Simulation summary

Formula	Symmetry	Case	Theory	Remark	Result
gaseous Ir(NH2)2	-	name: diamidoiridium	r2SCAN-D4//ωB97X-D3(BJ)	not checked against measurements	vertical ionization energy 7.96 eV; vertical electron affinity 0.94 eV; adiabatic electron affinity 1.04 eV; anion vertical detachment energy 0.98 eV
(O2)_i in a-InGaO (In:Ga = 2:1)	-	Fermi level at the CBM, referenced to gas-phase O2	DD-PBE0	a learned potential made the glass; not checked against measurements, and a related check on crystals missed; without dispersion	standard deviation over sites beside voids of the formation energy (charge 0) 0.62 eV; standard deviation over sites beside voids of the formation energy (charge -1) 0.46 eV; standard deviation over sites beside voids of the formation energy (charge -2) 0.65 eV
the gas-phase reaction Sr(C5Me5)2 + H2O → Sr(C5Me5)(OH) + C5Me5H	-	-	ωB97M-V//PBE0-D3(BJ)	not checked against measurements; the saddle lies below the separated products; the reactants first form a complex; the barrier from the reactants' complex may be much higher	activation enthalpy at 298 K (one step, from separated reactants) -6.4 kJ/mol; Gibbs energy of activation at 298 K and 1 bar (one step, from separated reactants) 39 kJ/mol; Gibbs energy of activation at 500 K and 1 bar (one step, from separated reactants) 70 kJ/mol; Gibbs energy of activation at 700 K and 1 bar (one step, from separated reactants) 101 kJ/mol
aqueous oxidation of the Si-P bond of SiH2(OH)-PH2 (a cluster model of phosphorus-doped silicon) by peracetic acid	-	explicit solvation by 3 extra waters, 1 molar etchant, oxidation in more than one elementary step	ωB97M-V/SMD//B3LYP-D4	this method missed its lab check; the change with temperature is unreliable; B3LYP-D4 and ωB97M-V disagree, so the saddle may be misplaced	Gibbs energy barrier at 80 °C (largest rise from the reactants or any minimum reached first) 102.8 kJ/mol; log10 of the Eyring rate per bond in s⁻¹ (80 °C, 1 mol/L of etchant) -2.3
breakdown of CH3C(C)C(CC)CHCHCC already adsorbed on ruthenium (0001) into CH3C(C)C(C)CHCHCC* and adsorbed C	-	-	harmonic transition-state theory on optB88-vdW//rev-vdW-DF2	the same calculation in rev-vdW-DF2 missed its lab check on barriers	log10 of the forward rate constant in s⁻¹ (200 °C) 4.0; log10 of the forward rate constant in s⁻¹ (300 °C) 5.7; log10 of the forward rate constant in s⁻¹ (400 °C) 6.8; log10 of the backward rate constant in s⁻¹ (300 °C, per site at unit coverages) 0.3
reactant complex (RC) for the ligand-exchange reaction AlF3 + SiH3N(CH3)2 → Al(N(CH3)2)F2 + SiH3F in the gas phase	-	calculated as a singlet	r2SCAN-D4//ωB97X-D3(BJ)	not checked against measurements	enthalpy at 298 K relative to the separated reactants -167.9 kJ/mol
LaAl2Ge2	P-3m1	r2SCAN structure	r2SCAN + SOC	-	product ρλ of resistivity and mean free path (constant mean free path, along a) 13.4 ×10⁻¹⁶ Ω m²; product ρλ of resistivity and mean free path (constant mean free path, along c) 73.1 ×10⁻¹⁶ Ω m²; product ρλ of resistivity and mean free path (constant mean free path, from the conductivity's mean over directions) 18.4 ×10⁻¹⁶ Ω m²
clean molybdenum (110) surface	-	MoO2Cl2 adsorbed on a full inhibitor layer of HCOOH (bound by HCOOH → CHO2* + ½ H2; 7.2 per nm²), 1.54 nm² surface unit cell, gas-phase pressure of 10 Pa	transition-state theory on r2SCAN+rVV10	not checked against measurements; the adsorbed precursor is ionized, so this holds only at about one per cell; with estimated vibrations	log10 of the equilibrium fractional coverage by the intact molecule, ignoring reactions (400 °C) -7.7
formation of C2H6* and Zn* from Zn(C2H5)* and H* on Ir(111)	-	-	optB88-vdW//rev-vdW-DF2	the same calculation in rev-vdW-DF2 missed its lab check	activation barrier from the separately adsorbed reactants 1.08 eV
Ag diffusion along the Σ9 (221)[1-10] STGB in fcc Cu	-	-	r2SCAN meta-GGA	this method missed its lab check; may depend on the cell's width	migration barrier of the pair of substitutional Ag and a vacancy on Cu sites (along [1-10]) 0.72 eV
Si2Cl6 on hydroxylated anatase TiO2(001) with 4.7 terminal OH per nm²	-	molecular adsorption, coverage 0.78 nm⁻²	r2SCAN+rVV10	the real surface's reconstruction is left out	shortest bond from adsorbate Cl to surface Ti 2.51 Å; shortest bond from adsorbate Si to surface O 1.66 Å; shortest hydrogen bond (O-H···Cl, from the surface's H to the acceptor) 2.45 Å; largest change in Si-Cl bond length on adsorption 0.309 Å; largest change in Si-Si bond length on adsorption 0.034 Å
gas-phase dissociative ionization e⁻ + Ti(NH2)3(NMe2) → Ti(NH2)3⁺ + NMe2 + 2 e⁻	-	-	r2SCAN-D4//ωB97X-D3(BJ)	not checked against measurements	thermochemical threshold energy at 0 K 9.37 eV